Calculated properties

crystal  symmetry  method  result
RbBiF₆  R3̄, #148  DFT-r2SCAN  gap slope with pressure -16.6 meV/GPa; computed gap slope with log volume 0.28 eV; computed least direct gap slope with log volume -0.88 eV; hydrostatic bulk modulus 17.1 GPa
LaAgSnTe₃  Cmcm, #63  r²SCAN+rVV10  energy above hull 88 meV/atom; cohesive energy 3.89 eV/atom; density 6.63 g/cm³; formation energy with spin-orbit coupling -0.819 eV/atom
ordered Sc₃AsSe₁.₅S₀.₅  C2/m, #12  DFT-r2SCAN  elastic constant (C44) 85.4 GPa; elastic constant (C55) 50.9 GPa; elastic constant (C66) 44.5 GPa; elastic constant (C15) 17.9 GPa; elastic constant (C25) -9.2 GPa; elastic constant (C35) -7.8 GPa
Ni4Pd5  I4/mmm  DFT-r2SCAN  formation energy 0.0 eV per atom
face-centered cubic Tm  -  DFT-r2SCAN  nearest neighbours (Tm–Tm) 3.49 Å
ZnInGaTe₂S₂  C2, #5  r²SCAN+rVV10  electron mass (along a) 0.22 m_e; electron mass (normal to the ab plane) 0.28 m_e; electron mass (along b) 0.29 m_e
hexagonal MnCoSi  -  DFT-r2SCAN  reflectance (450 nm) 47 %; reflectance (550 nm) 56 %; reflectance (633 nm) 57 %; reflectance (650 nm) 58 %
VOF  Ama2, #40  r²SCAN+U  nearest neighbours (V–O) 1.87 Å; nearest neighbours (V–F) 2.06 Å
Y₂Te  Pnma, #62  r²SCAN+rVV10  magnetisation 0.031 T; spin polarisation at Fermi level 22 %
CsTl₅Br₆  C2/m, #12  r²SCAN+rVV10  mean Bader charge (Cs) 0.83 e; mean Bader charge (Tl) 0.67 e; mean Bader charge (Br) -0.70 e
beta-LiRhO₂  -  DFT-HSE06  computed least direct gap 3.37 eV; computed band gap with spin-orbit coupling 3.37 eV
Sc2PdCuAl4  Amm2  DFT-r2SCAN  shear modulus 68.5 GPa; Young's modulus 170 GPa; Poisson ratio 0.24; density 4.56 g/cm³; hydrostatic bulk modulus 109 GPa; universal anisotropy index 0.64
Rh3PtB2  Pm  DFT-r2SCAN  volume 12 Å³ per atom
Cu₃FeS₄  P4̄3m, #215  DFT-r2SCAN  mean Bader charge (Cu) 0.60 e; mean Bader charge (Fe) 1.00 e; mean Bader charge (S) -0.70 e
Nb2MnNi9  P4/mmm  DFT-r2SCAN  mean Bader basin volume (Nb) 12.1 Å³; mean Bader basin volume (Mn) 10.4 Å³; mean Bader basin volume (Ni) 11.9 Å³
Ti5MoRh4  P4/mmm  DFT-r2SCAN  bulk modulus 199 GPa